Task: estimate the rev-vdW-DF2 result for HiPr-amd adsorbed on Co(0001) (HiPr-amd: N,N'-diisopropylacetamidine).
Answer: nearest surface Co distance from adsorbate C 2.00 Å, nearest surface Co distance from adsorbate N 1.97 Å, max. C-C bond length (adsorbate) 1.53 Å and d_max(C-N) within the adsorbate 1.51 Å